ordered MgS0.5Se0.5 in P3m1 by DFT (r2SCAN) -> V/N 24.3 A^3/atom
Pd2InAl in P4/mmm by DFT (r2SCAN) -> near-Fermi-level density of states (DOS, window half-width ≈ 0.2 eV) 0.305 states/eV per atom, mean magnitude of the group velocity on the Fermi surface 9.295 10⁵ m/s